r²SCAN gives sodium manganese antimonide (NaMnSb) (P4/nmm, no. 129) (for T = 300 K) a median heat-carrier speed in the least thermally conductive direction of 1.2 km s⁻¹ and a median lifetime of phonons carrying heat along the worst-conducting direction of 18 ps. r²SCAN predicts that sulvanite Cu3VS4 (P-43m) has a powder d_eff of 3.16 pm/V, a maximum second-order NLO coefficient d for co-polarized fundamental and SH waves of 4.32 pm/V, an optical index n of 2.615 and a Miller coefficient of 0.016 pm/V. r²SCAN+SOC predicts that electrons in Ba3Hf2TiO9 (P-3m1) has a Seebeck coefficient (1e+18 cm⁻³ doping, 900 K) of -771 μV K⁻¹, a Seebeck coefficient (1e+19 cm⁻³ doping, 900 K) of -572 μV K⁻¹, a Seebeck coefficient (1e+20 cm⁻³ doping, 900 K) of -375 μV K⁻¹ and a Seebeck coefficient (1e+21 cm⁻³ doping, 900 K) of -183 μV K⁻¹. r²SCAN+SOC predicts that n-type carriers in gallium titanium oxide (Ga4TiO8) (C2/m, no. 12) has a highest power factor normalised by the relaxation time at room temperature of 11 ×10¹⁰ W/(m K² s), a highest power factor normalised by the relaxation time at 600 K of 17 ×10¹⁰ W/(m K² s) and a highest power factor normalised by the relaxation time at 900 K of 19 ×10¹⁰ W/(m K² s).